HfRhCuZn in I-4m2, on the lattice of HfRhPtZn; r2SCAN; DOS within ~0.2 eV of E_F 0.632 states/eV per atom; ⟨v_F⟩ 3.127 10⁵ m/s
BiCu3S4 in P-43m, cubic; PBEsol+D3(BJ); DOS within ~0.2 eV of E_F 0.635 states/eV per atom
Hf2C in P-3m1, on the lattice of Ta2C; PBEsol; DOS within ~0.2 eV of E_F 0.545 states/eV per atom; ⟨v_F⟩ 3.609 10⁵ m/s; Voigt–Reuss–Hill shear modulus 104.6 GPa; Hill-averaged Young's modulus 275.9 GPa; elastic stiffness coefficient c11 492.3 GPa; elastic stiffness coefficient c12 135.6 GPa
La3Mg3PdPt2 in P-62m, hexagonal, +0.5% isotropic strain within the (0001) plane; PBEsol; DOS within ~0.2 eV of E_F 0.719 states/eV per atom; energy difference ΔE with respect to the unstrained lattice 0.296 meV/atom; average in-plane stress (σ_xx + σ_yy)/2 (tensile > 0) 0.388 GPa
B4Mo3Pt in Pmmm, orthorhombic, uniaxial strain ε = +1% along [100]; PBEsol; DOS within ~0.2 eV of E_F 0.480 states/eV per atom; energy difference ΔE with respect to the unstrained lattice 0.796 meV/atom; uniaxial stress (tension positive) 2.844 GPa
H-phase AlCTi2, uniaxial strain ε = -1% along [1-100]; HSE06; DOS within ~0.2 eV of E_F 0.240 states/eV per atom; energy difference ΔE with respect to the unstrained lattice 1.453 meV/atom; uniaxial stress (tension positive) -3.368 GPa
Pt2Ni2CoRu3 in I4mm; MS0; DOS within ~0.2 eV of E_F 1.143 states/eV per atom; spin polarization around the Fermi energy -23.38 %; largest atomic spin magnetic moment 1.672 Bohr magnetons
ordered In0.5Al0.5BP2 in P3m1, trigonal, -1.5% isotropic strain within the (0001) plane; vdW-DF-C09; DOS within ~0.2 eV of E_F 0.146 states/eV per atom
N5Nb2V3 in P-6m2, hexagonal; mTASK; DOS within ~0.2 eV of E_F 0.103 states/eV per atom
HfS6SnTa in P3m1, trigonal, with the lattice vectors of HfTaSnSe6; OFR2; DOS within ~0.2 eV of E_F 0.302 states/eV per atom
Ca2O4Re in I4/mmm, tetragonal, with the lattice vectors of Ca2MnO4; r2SCAN; DOS within ~0.2 eV of E_F 0.218 states/eV per atom
IrMo4Ti5 in P4/mmm, tetragonal; AM05; DOS within ~0.2 eV of E_F 1.301 states/eV per atom
Co2IrMo2Ru3 in Pmm2, orthorhombic, with the lattice vectors of Ta2Ru3IrCo2; PBEsol; DOS within ~0.2 eV of E_F 0.834 states/eV per atom
Co7Sn in Fm-3m, cubic, uniaxially strained by +2.4% along [110], zero transverse strain; PBEsol; DOS within ~0.2 eV of E_F 1.358 states/eV per atom; spin polarization around the Fermi energy -69.04 %; largest atomic spin magnetic moment 1.705 Bohr magnetons; magnetocrystalline anisotropy energy (MAE, easy axis positive) -0.003 meV/atom; magnetocrystalline anisotropy energy per unit volume (positive values favor an easy axis) -0.047 MJ/m³; local orbital moment on the most magnetic species 0.075 Bohr magnetons
B2 SbY; PBEsol; DOS within ~0.2 eV of E_F 0.964 states/eV per atom
AsCLu3 in Cmcm, orthorhombic, with the lattice vectors of Sc3CAs; r²SCAN+SOC; DOS within ~0.2 eV of E_F 0.600 states/eV per atom
γ-CMo in P-6m2, hexagonal, [0001], [11-20] shear strain component = +1.8%; TM; DOS within ~0.2 eV of E_F 0.208 states/eV per atom; ⟨v_F⟩ 5.593 10⁵ m/s; energy difference ΔE with respect to the unstrained lattice 2.854 meV/atom; shear stress component 4.929 GPa
LaPt in P6_3/mmc, hexagonal; LDA; DOS within ~0.2 eV of E_F 0.547 states/eV per atom; ⟨v_F⟩ 5.638 10⁵ m/s
AlCoTa in P-62m, hexagonal; PBEsol; DOS within ~0.2 eV of E_F 0.521 states/eV per atom
Ta2VSiC4 in P3m1; HSE06; DOS within ~0.2 eV of E_F 0.155 states/eV per atom
Nb3Au2 in I4/mmm, +3% uniaxial strain along [001]; PBEsol; DOS within ~0.2 eV of E_F 0.704 states/eV per atom; energy difference ΔE with respect to the unstrained lattice 8.301 meV/atom; uniaxial stress (tension positive) 4.867 GPa
CuGa4Ni5 in P4/mmm, tetragonal, (001) plane strained biaxially by -2.4%, remaining dimensions unchanged; SOGGA; DOS within ~0.2 eV of E_F 0.447 states/eV per atom; average in-plane stress (σ_xx + σ_yy)/2 (tensile > 0) -10.36 GPa
CrPt4 in I4/m, on the lattice of CrRh4; WC; DOS within ~0.2 eV of E_F 1.104 states/eV per atom
AlCu3Nb in Cmcm, orthorhombic, uniaxial strain ε = +0.75% along [001]; HSE06; DOS within ~0.2 eV of E_F 0.341 states/eV per atom
InS in Fm-3m, at 1.5 GPa; rSCAN; DOS within ~0.2 eV of E_F 0.458 states/eV per atom; ⟨v_F⟩ 8.111 10⁵ m/s
BaHgSi in P6_3/mmc, hexagonal; LDA; DOS within ~0.2 eV of E_F 0.320 states/eV per atom; Voigt–Reuss–Hill shear modulus 36.60 GPa; Hill-averaged Young's modulus 91.41 GPa; elastic stiffness coefficient c11 126.4 GPa; elastic stiffness coefficient c12 37.17 GPa; elastic stiffness coefficient c13 39.21 GPa
In4ScTa2 in I4/mmm, tetragonal; MS-PBEl; DOS within ~0.2 eV of E_F 0.464 states/eV per atom
NbO4Zr in R-3m, rhombohedral, uniaxial strain ε = +1% along [0001]; r2SCAN; DOS within ~0.2 eV of E_F 1.062 states/eV per atom; energy difference ΔE with respect to the unstrained lattice 0.362 meV/atom; uniaxial stress (tension positive) 1.228 GPa
Al2AsGaP2 in I4mm, tetragonal, +0.5% isotropic strain within the (110) plane; HSE03; DOS within ~0.2 eV of E_F 0.347 states/eV per atom
Y2Pt6B in Fm-3m, on the lattice of Sc2Pt6B; SCAN; DOS within ~0.2 eV of E_F 0.611 states/eV per atom
Al2Ca6O in Fm-3m, cubic; vdW-DF3-opt1; DOS within ~0.2 eV of E_F 1.097 states/eV per atom
D022 Al3Nb; WC; DOS within ~0.2 eV of E_F 0.157 states/eV per atom; ⟨v_F⟩ 2.948 10⁵ m/s